DFT results

We ran r²SCAN+rVV10 on a top Cu atom (originally bonded to 4 Cl) carrying 1 C2H5 (the surface has 1 Cl fewer) on (001) surface of CuCl2 (1.67 nm² cell) (remark: a lower magnetic state may exist; a state may be metastable; an electron also moves, which the equation doesn't show; its electronic state is in doubt) and found that its Bader net atomic charge (NAC) of Cu is 0.88 e, its total Bader charge of the ligands is 0.14 e, its distance the Cu atom is displaced outwards is 0.28 Å, its shortest Cu–surface bond length is 2.19 Å and its residual coordination number of the Cu atom to the surface is 3.